Simulation summary

thermal ALD of HfN on Hf/N-terminated HfN(100) from Hf(N(CH3)2)4, then N2H4, doses: 10 Pa for 2 s then 100 Pa for 10 s, with 5 s purges by a mean-field microkinetic model on r²SCAN+rVV10//rev-vdW-DF2 (worse than guessing on published processes) (remark: this model missed its lab check; the model lacks some of a nitride's states, so a lack of growth may be false; growth from the precursor alone may be false; the model has no sink for the precursor's carbon, so any that stays limits growth; saturation is unsure, as dense layers rebuild the surface; no growth of HfN; that may be false, as this functional puts deposition too far uphill) → net per-cycle Hf growth at 100 °C 0.00 atoms/nm², net per-cycle N growth at 100 °C 0.00 atoms/nm², net per-cycle Hf growth at 300 °C 0.11 atoms/nm², net per-cycle N growth at 300 °C 0.14 atoms/nm²